When a Zn atom (bonded to 4 O; 3.63 Å from the defect) at an O vacancy holding two H (charge +2; as one H on metal and a hydroxyl; the missing O was bonded to 2 Ga and 1 Zn; nearest metals Ga at 1.9 Å, Ga at 1.9 Å, Ga at 2.9 Å, Zn at 3.0 Å and Zn at 3.3 Å) in amorphous Ga-Zn oxide (Ga:Zn = 1:2) is calculated with LAK on r2SCAN geometries (remark: such values missed their lab check; a learned potential made the glass), the ⁶⁷Zn quadrupolar coupling constant C_Q is 31.8 MHz.
We ran DFT-r2SCAN on a Zn atom (bonded to 4 O at 1.90 to 2.05 Å) (the lower in coupling of 2 such) in amorphous oxide with a metal composition of In:Ga:Zn = 1:1:2 (defect-free, melt-quenched sample 7) (remark: such values missed their lab check; a learned potential made the glass) and found that its ⁶⁷Zn quadrupolar coupling constant C_Q is -21.7 MHz and its quadrupolar asymmetry is 0.54.
When a Zn atom (bonded to 4 O; 3.79 Å from the defect) at an O vacancy holding one H (charge +1; as H on metal; the missing O was bonded to 3 In and 2 Zn; nearest metals Zn at 1.9 Å, In at 2.1 Å, In at 2.5 Å, In at 2.7 Å and Zn at 2.7 Å) in amorphous In-Zn oxide (In:Zn = 1:2) is calculated with DFT-r2SCAN (remark: such values missed their lab check; a learned potential made the glass), the ⁶⁷Zn quadrupolar coupling constant C_Q is -17.2 MHz and the quadrupolar asymmetry is 0.85.
When a Zn atom (bonded to 4 O; 3.99 Å from the defect) at an O vacancy (charge 0; the missing O was bonded to 1 In, 1 Ga and 2 Zn; nearest metals In at 1.5 Å, Zn at 1.8 Å, Ga at 2.0 Å, Zn at 2.5 Å and Ga at 3.6 Å) in amorphous oxide with a metal composition of In:Ga:Zn = 1:3:2 is calculated with HSE06 on r2SCAN geometries (remark: such values missed their lab check; a learned potential made the glass), the ⁶⁷Zn quadrupolar coupling constant C_Q is 26.5 MHz.
When a Zn atom (bonded to 4 O; 3.93 Å from the defect) at an O vacancy holding one H (charge +1; as H on metal; the missing O was bonded to 2 In, 1 Ga and 1 Zn; nearest metals Ga at 1.7 Å, In at 2.2 Å, In at 2.5 Å, Zn at 2.5 Å and Ga at 3.2 Å) in amorphous In-Ga-Zn oxide (In:Ga:Zn = 2:1:3) is calculated with DFT-r2SCAN (remark: such values missed their lab check; a learned potential made the glass), the ⁶⁷Zn quadrupolar coupling constant C_Q is -20.2 MHz and the quadrupolar asymmetry is 0.33.
When a Zn atom (with a share of the trapped electrons; neighbours O at 1.99, 2.02 and 2.31 Å; nearest metal Zn at 2.42 Å; 3.27 Å from the defect) at interstitial H (charge -1; as a hydroxyl; nearest metals Zn at 2.5 Å, Zn at 2.5 Å, Zn at 3.3 Å, Zn at 3.4 Å and Zn at 3.6 Å) in a-Ga-Zn-O (cation ratio Ga:Zn = 1:5) is calculated with HSE06 on r2SCAN geometries (remark: such values missed their lab check; a learned potential made the glass; it may ionize in a larger cell; metals trap two of the electrons, and in HSE06 such forms are almost never as stable as charge +1), the ⁶⁷Zn quadrupolar coupling constant C_Q is 22.5 MHz and the quadrupolar asymmetry is 0.25.
When a Zn atom (neighbours O at 1.97, 2.01 and 2.01 Å; H at 1.66 Å; nearest metal Zn at 2.85 Å; 1.66 Å from the defect) at an O vacancy holding two H (charge 0; as two H on metals; the missing O was bonded to 4 Zn; nearest metals Zn at 1.9 Å, Zn at 1.9 Å, Zn at 1.9 Å, Zn at 2.2 Å and Ga at 3.5 Å) in amorphous oxide with a metal composition of In:Ga:Zn = 5:1:6 is calculated with HSE06 on r2SCAN geometries (remark: such values missed their lab check; a learned potential made the glass), the ⁶⁷Zn quadrupolar coupling constant C_Q is 33.7 MHz and the quadrupolar asymmetry is 0.34.
When a Zn atom (bonded to 5 O; 3.07 Å from the defect) at interstitial H (charge +1; as a hydroxyl; nearest metals Zn at 2.4 Å, Zn at 2.5 Å, Zn at 2.5 Å, In at 2.6 Å and In at 2.7 Å) in amorphous oxide with a metal composition of In:Ga:Zn = 5:1:3 is calculated with LAK on r2SCAN geometries (remark: such values missed their lab check; a learned potential made the glass; the structure isn't a minimum in HSE06; includes a lasting rearrangement of the glass), the ⁶⁷Zn quadrupolar coupling constant C_Q is 14.0 MHz.